PBE run on In2SbBi (space group P4mm) finished: mean density of states in a window of roughly ±0.2 eV centred on E_F = 0.255 states/eV per atom, ⟨v_F⟩ = 6.648 10⁵ m/s
PBEsol run on IrCuAl2 (space group P4/mmm, #123) finished: mean density of states in a window of roughly ±0.2 eV centred on E_F = 0.374 states/eV per atom, ⟨v_F⟩ = 6.779 10⁵ m/s, G_VRH = 49.97 GPa, Hill-averaged Young's modulus = 137.7 GPa, second-order elastic constant C11 = 309.5 GPa, second-order elastic constant C12 = 82.80 GPa
PBE+rVV10L run on Zr2Cr2WRe (space group C2/m, #12), on the lattice of Zr2V2WRe finished: mean density of states in a window of roughly ±0.2 eV centred on E_F = 0.608 states/eV per atom
r2SCAN+rVV10 run on NbSnS4 (space group P-6m2, #187) finished: mean density of states in a window of roughly ±0.2 eV centred on E_F = 0.533 states/eV per atom